First-principles data

amorphous Ga-Zn oxide (Ga:Zn = 5:1), O atom (bonded to 3 Ga; 3.02 Å from the defect) at an O vacancy with two H 2.7 and 4.2 Å away (charge +2; as one H on metal and a hydroxyl; the missing O was bonded to 3 Ga; the metals nearest to the vacant site are Ga at 2.0 Å, Ga at 2.1 Å, Ga at 2.4 Å, Ga at 2.8 Å and Ga at 3.4 Å); DFT-r2SCAN (remark: such values missed their lab check; a learned potential made the glass); quadrupole coupling C_Q of ¹⁷O: 4.38 MHz; field-gradient asymmetry η: 0.35
non-crystalline In–Ga–Zn oxide with [In]:[Ga]:[Zn] = 4:1:1, O atom (bonded to 2 In and 1 Ga; 3.16 Å from the defect) at an O vacancy (charge 0; the missing O was bonded to 2 In, 1 Ga and 1 Zn; nearest metals Zn at 1.7 Å, Ga at 1.7 Å, In at 2.4 Å, In at 2.4 Å and Ga at 3.3 Å); DFT-r2SCAN (remark: such values missed their lab check; a learned potential made the glass); quadrupole coupling C_Q of ¹⁷O: 5.24 MHz; field-gradient asymmetry η: 0.09
non-crystalline In–Ga–Zn oxide with [In]:[Ga]:[Zn] = 10:1:1, O atom (bonded to 4 In; 2.74 Å from the defect) at an O vacancy (charge 0; the missing O was bonded to 4 In; nearest metals In at 1.7 Å, In at 2.0 Å, In at 2.5 Å, In at 2.9 Å and Zn at 3.7 Å); HSE06 on r2SCAN geometries (remark: such values missed their lab check; a learned potential made the glass); quadrupole coupling C_Q of ¹⁷O: 3.80 MHz
non-crystalline In–Ga–Zn oxide with [In]:[Ga]:[Zn] = 2:1:3, O atom (bonded to 1 In, 1 Ga and 2 Zn; 3.20 Å from the defect) at an O vacancy (charge 0; the missing O was bonded to 2 In, 1 Ga and 1 Zn; nearest metals In at 2.3 Å, In at 2.4 Å, Zn at 2.5 Å, Ga at 3.0 Å and Zn at 3.2 Å); HSE06 on r2SCAN geometries (remark: such values missed their lab check; a learned potential made the glass); quadrupole coupling C_Q of ¹⁷O: 1.86 MHz
non-crystalline In–Ga–Zn oxide with [In]:[Ga]:[Zn] = 2:3:1, O atom (bonded to 1 In and 2 Ga; 2.79 Å from the defect) at an O vacancy with one H 2.1 Å away (charge -1; as H on metal; the missing O was bonded to 1 In and 2 Ga; the metals nearest to the vacant site are Ga at 1.6 Å, Ga at 1.6 Å, In at 2.3 Å, Ga at 3.5 Å and Ga at 3.8 Å); HSE06 on r2SCAN geometries (remark: such values missed their lab check; a learned potential made the glass; metals trap two of the electrons, and in HSE06 such forms are almost never as stable as charge +1); quadrupole coupling C_Q of ¹⁷O: 5.40 MHz
amorphous In-Ga mixed oxide with a molar In-to-Ga ratio of 1:5, O atom (bonded to 2 Ga; 1.42 Å from the defect) at interstitial H (charge +1; as a hydroxyl; nearest metals Ga at 2.3 Å, Ga at 2.5 Å, In at 2.5 Å, Ga at 2.6 Å and Ga at 3.0 Å); LAK on r2SCAN geometries (remark: such values missed their lab check; a learned potential made the glass); quadrupole coupling C_Q of ¹⁷O: -4.66 MHz
amorphous In-Zn mixed oxide with a molar In-to-Zn ratio of 1:1, O atom (bonded to 2 In and 2 Zn; 3.37 Å from the defect) at interstitial H (charge -1; as a hydroxyl; nearest metals Zn at 2.4 Å, Zn at 2.5 Å, Zn at 2.6 Å, Zn at 2.8 Å and In at 3.3 Å); DFT-r2SCAN (remark: such values missed their lab check; a learned potential made the glass; it may ionize in a larger cell; metals trap two of the electrons, and in HSE06 such forms are almost never as stable as charge +1); quadrupole coupling C_Q of ¹⁷O: -1.00 MHz; field-gradient asymmetry η: 0.39
non-crystalline In–Ga–Zn oxide with [In]:[Ga]:[Zn] = 3:2:1, O atom (bonded to 1 In, 1 Ga and 1 Zn at 1.82 to 2.16 Å), defect-free, quenched sample 4; r2SCAN with semicore states (remark: such values missed their lab check; a learned potential made the glass); quadrupole coupling C_Q of ¹⁷O: 4.71 MHz